Simulation summary

KI [P63/mmc] was studied in r2SCAN+rVV10, where its net spin moment equals 0.00 μB per atom.
Within GGA-PBE, SnKF5 [C2221] is found to have a net spin moment of 0.00 μB per atom.
CsCaSbSe4 [P21] was studied in r2SCAN+rVV10, where its net spin moment equals 0.00 μB per atom.
K2Sr2Ir2O9 [P321] was studied in r²SCAN, where its net spin moment equals 0.00 μB per atom.
Fe3O10Te3Cl [P21/c] was studied in r2SCAN+U, where its net spin moment equals 0.00 μB per atom.
AuSrP [P63/mmc] was studied in HSEsol, where its net spin moment equals 0.00 μB per atom.
Within r2SCAN+D4, C2N2SCl4 [P21/m] is found to have a net spin moment of 0.00 μB per atom.
Within r²SCAN, ScRuPtAl [F-43m] is found to have a net spin moment of 0.00 μB per atom.